monoclinic AuCu3Sn4 (space group P2/m, No. 10), ε_biax = +1.6% in the (001) plane, all other strains zero by DFT (PBE) (remark: doubtful) => energy difference ΔE with respect to the unstrained lattice 4.441 meV per atom
WSSe (space group P-3m1), -2.4% uniaxial strain along [1-100] by GFN1-xTB (tight binding) => energy difference ΔE with respect to the unstrained lattice 6.468 meV per atom, σ_uniaxial (tensile > 0) -4.934 GPa
Sr2NbTiO6 (space group P4/mmm), -1% uniaxial strain along [001] by PET-OMAD-S (machine-learned potential) => energy difference ΔE with respect to the unstrained lattice 1.298 meV per atom, σ_uniaxial (tensile > 0) -3.343 GPa
monoclinic Ga4P3As (space group Cm, No. 8), uniaxial strain ∥ [010]: +3%, transverse dimensions constant by GFN1-xTB (tight binding) => energy difference ΔE with respect to the unstrained lattice 7.174 meV per atom, σ_uniaxial (tensile > 0) 3.264 GPa
rhombohedral Ge3Sn3N8 (space group R-3m, No. 166), ε_biax = +2% in the (11-20) plane, all other strains zero by SevenNet-l3i5 (machine-learned potential) => energy difference ΔE with respect to the unstrained lattice 12.61 meV per atom, average of the two in-plane principal stresses (tension taken as positive) 7.973 GPa
FeNiB2 (space group I-4m2), -3.6% biaxial strain in the (001) plane by PET-OMat-S (machine-learned potential) => energy difference ΔE with respect to the unstrained lattice 27.93 meV per atom, average of the two in-plane principal stresses (tension taken as positive) -16.43 GPa
monoclinic Sn2Si3Ge5 (space group C2, No. 5), uniaxial strain ∥ [100]: -3%, transverse dimensions constant by PET-OMat-S (machine-learned potential) => energy difference ΔE with respect to the unstrained lattice 8.154 meV per atom, σ_uniaxial (tensile > 0) -3.585 GPa
corundum-type Mg4Ta2O9 (space group P-3c1, No. 165), +1.2% (11-20) biaxial strain by DFT (PBEsol) => energy difference ΔE with respect to the unstrained lattice 2.503 meV per atom, average of the two in-plane principal stresses (tension taken as positive) 3.345 GPa
monoclinic ZrTiGeSi3 (space group C2, No. 5), ε_biax = -3% in the (001) plane, all other strains zero by PET-OMat-S (machine-learned potential) => energy difference ΔE with respect to the unstrained lattice 27.48 meV per atom, average of the two in-plane principal stresses (tension taken as positive) -9.898 GPa
tetragonal WO3 (space group P4/ncc), +1.5% uniaxial strain along [110] by CHGNet 0.3.0 (machine-learned potential) (remark: doubtful) => energy difference ΔE with respect to the unstrained lattice 4.513 meV per atom, σ_uniaxial (tensile > 0) 6.810 GPa
monoclinic Y6ScInN8 (space group C2/m, No. 12), uniaxially strained by -2.4% along [001] by DFT (LDA) => energy difference ΔE with respect to the unstrained lattice 7.438 meV per atom, σ_uniaxial (tensile > 0) -7.310 GPa
orthorhombic NbW2MoS8 (space group Imm2, No. 44), uniaxially strained by -3% along [001] by PBE+D3(BJ) => energy difference ΔE with respect to the unstrained lattice 11.32 meV per atom, σ_uniaxial (tensile > 0) -6.881 GPa
rhombohedral La2FeAlO6 (space group R-3, No. 148), -1.6% (0001) biaxial strain by PET-OMat-S (machine-learned potential) => energy difference ΔE with respect to the unstrained lattice 5.201 meV per atom, average of the two in-plane principal stresses (tension taken as positive) -4.429 GPa
monoclinic ScInN2 (space group C2/m, No. 12), -0.75% (001) biaxial strain by PET-MAD-S 1.6 (machine-learned potential) => energy difference ΔE with respect to the unstrained lattice 1.590 meV per atom, average of the two in-plane principal stresses (tension taken as positive) -2.902 GPa
orthorhombic In6Ga2Te7S (space group Amm2, No. 38), uniaxial strain ∥ [100]: +2%, transverse dimensions constant by DFT (r2SCAN) => energy difference ΔE with respect to the unstrained lattice 2.348 meV per atom, σ_uniaxial (tensile > 0) 1.244 GPa
tetragonal BaSrTi2O6 (space group P4/mmm, No. 123), uniaxially strained by +0.5% along [001] by PET-OMat-S (machine-learned potential) => energy difference ΔE with respect to the unstrained lattice 0.217 meV per atom, σ_uniaxial (tensile > 0) 1.128 GPa
monoclinic TiW2Ta2 (space group Cm, No. 8), uniaxially strained by -2.4% along [001] by PET-OMat-S (machine-learned potential) => energy difference ΔE with respect to the unstrained lattice 4.501 meV per atom, σ_uniaxial (tensile > 0) -3.669 GPa
SnO, 2D slab, ε_biax = +1% in plane by DFT (PBE) => energy difference ΔE with respect to the unstrained lattice 1.196 meV per atom, mean in-plane stress (σ_xx + σ_yy)/2 (negative in compression) 0.705 N/m
Cu2Sb-type Mn2Sb, -0.8% (001) biaxial strain by SevenNet-l3i5 (machine-learned potential) => energy difference ΔE with respect to the unstrained lattice 1.251 meV per atom, average of the two in-plane principal stresses (tension taken as positive) -1.511 GPa
rhombohedral CoNi3Si8 (space group R-3m, No. 166), +0.5% (0001) biaxial strain by GFN1-xTB (tight binding) => energy difference ΔE with respect to the unstrained lattice 0.327 meV per atom, average of the two in-plane principal stresses (tension taken as positive) 0.748 GPa
AlN, +1.6% (10-10) biaxial strain by MEAM (force field) => energy difference ΔE with respect to the unstrained lattice 4.872 meV per atom, average of the two in-plane principal stresses (tension taken as positive) 4.543 GPa
BN (space group F-43m), +1.5% biaxial strain in the (111) plane by DFT (PBE) => energy difference ΔE with respect to the unstrained lattice 8.141 meV per atom, average of the two in-plane principal stresses (tension taken as positive) 14.43 GPa
willemite-II Si3N4 (space group I-43d), +3% uniaxial strain along [001] by GFN1-xTB (tight binding) => energy difference ΔE with respect to the unstrained lattice 5.739 meV per atom, σ_uniaxial (tensile > 0) 6.012 GPa
rhombohedral SnSi7C8 (space group R3m, No. 160), strained +1.2% in shear between [0001] and [1-100] by SevenNet-0+D3(BJ) (machine-learned potential) => energy difference ΔE with respect to the unstrained lattice 0.482 meV per atom, tangential stress 1.174 GPa